Simulation summary

Rb2AgVS4 in Fddd, at 300 K by r2SCAN+rVV10 => κ_lat 0.45 W m⁻¹ K⁻¹, phonon thermal conductivity of the isotopically pure crystal 0.45 W m⁻¹ K⁻¹, polycrystalline lattice thermal conductivity (100 nm grain size) 0.40 W m⁻¹ K⁻¹, lattice thermal diffusivity αL 0.33 mm²/s, isochoric heat capacity per unit volume 1.38 MJ/(m³ K), anharmonic linewidth/frequency (heat-capacity-weighted, %) 7.4
PdSiSe₃ in #12, at 300 K by r2SCAN+rVV10 => κ_lat 8.7 W m⁻¹ K⁻¹, phonon thermal conductivity of the isotopically pure crystal 9.2 W m⁻¹ K⁻¹, polycrystalline lattice thermal conductivity (100 nm grain size) 5.6 W m⁻¹ K⁻¹, lattice thermal diffusivity αL 5.5 mm²/s, isochoric heat capacity per unit volume 1.58 MJ/(m³ K), anharmonic linewidth/frequency (heat-capacity-weighted, %) 0.73
HfPN₃ in #15, at 600 K by r2SCAN => κ_lat 4.4 W m⁻¹ K⁻¹, phonon thermal conductivity of the isotopically pure crystal 4.4 W m⁻¹ K⁻¹, polycrystalline lattice thermal conductivity (100 nm grain size) 3.4 W m⁻¹ K⁻¹, lattice thermal diffusivity αL 1.3 mm²/s, isochoric heat capacity per unit volume 3.29 MJ/(m³ K), anharmonic linewidth/frequency (heat-capacity-weighted, %) 2.7
CdAl₄As₄Se in #160, at 300 K by r2SCAN => lattice thermal conductivity κL in the a direction 21 W m⁻¹ K⁻¹, lattice contribution to the b-axis thermal conductivity 21 W m⁻¹ K⁻¹, c-axis lattice thermal conductivity 5.5 W m⁻¹ K⁻¹
Te₄O₉ in #148, at 300 K by r2SCAN+rVV10 => lattice thermal conductivity κL in the a direction 3.7 W m⁻¹ K⁻¹, lattice contribution to the b-axis thermal conductivity 3.7 W m⁻¹ K⁻¹, c-axis lattice thermal conductivity 1.3 W m⁻¹ K⁻¹
CuPt₂S₄ in #10, at 300 K by r2SCAN => lattice thermal conductivity κL in the a direction 11 W m⁻¹ K⁻¹, lattice contribution to the b-axis thermal conductivity 11 W m⁻¹ K⁻¹, c-axis lattice thermal conductivity 8.1 W m⁻¹ K⁻¹
wolframite-type nickel(II) molybdate, at 600 K by r2SCAN+U => κ_lat 4.3 W m⁻¹ K⁻¹, phonon thermal conductivity of the isotopically pure crystal 4.3 W m⁻¹ K⁻¹, polycrystalline lattice thermal conductivity (100 nm grain size) 3.6 W m⁻¹ K⁻¹, lattice thermal diffusivity αL 1.2 mm²/s, isochoric heat capacity per unit volume 3.56 MJ/(m³ K), anharmonic linewidth/frequency (heat-capacity-weighted, %) 4.5
Gd5As2O10I in C2/m, at 600 K by r2SCAN => κ_lat 1.5 W m⁻¹ K⁻¹, phonon thermal conductivity of the isotopically pure crystal 1.5 W m⁻¹ K⁻¹, polycrystalline lattice thermal conductivity (100 nm grain size) 1.4 W m⁻¹ K⁻¹, lattice thermal diffusivity αL 0.59 mm²/s, isochoric heat capacity per unit volume 2.53 MJ/(m³ K), anharmonic linewidth/frequency (heat-capacity-weighted, %) 6.7
face-centered cubic cobalt metal, at 600 K by r2SCAN (remark: metallic, and in good metals electrons carry most of the heat; by PBEsol, their part is 350 W/(m K) at 300 K; the lattice part leaves out scattering by electrons, so may be too high) => κ_lat 22 W m⁻¹ K⁻¹, phonon thermal conductivity of the isotopically pure crystal 22 W m⁻¹ K⁻¹, polycrystalline lattice thermal conductivity (100 nm grain size) 19 W m⁻¹ K⁻¹, lattice thermal diffusivity αL 5.9 mm²/s, isochoric heat capacity per unit volume 3.74 MJ/(m³ K), anharmonic linewidth/frequency (heat-capacity-weighted, %) 1.4
NiIn2S4 in Imma, at 600 K by r2SCAN => lattice thermal conductivity κL in the a direction 3.3 W m⁻¹ K⁻¹, lattice contribution to the b-axis thermal conductivity 3.5 W m⁻¹ K⁻¹, c-axis lattice thermal conductivity 3.5 W m⁻¹ K⁻¹
BaMg(SO₄)₂ in #148, at 300 K by r2SCAN => κ_lat 2.6 W m⁻¹ K⁻¹, phonon thermal conductivity of the isotopically pure crystal 2.6 W m⁻¹ K⁻¹, polycrystalline lattice thermal conductivity (100 nm grain size) 2.1 W m⁻¹ K⁻¹, lattice thermal diffusivity αL 1.2 mm²/s, isochoric heat capacity per unit volume 2.14 MJ/(m³ K), anharmonic linewidth/frequency (heat-capacity-weighted, %) 2.3
X1-lanthanum monosilicate, at 600 K by r2SCAN => lattice thermal conductivity κL in the a direction 1.8 W m⁻¹ K⁻¹, lattice contribution to the b-axis thermal conductivity 1.7 W m⁻¹ K⁻¹, c-axis lattice thermal conductivity 2.0 W m⁻¹ K⁻¹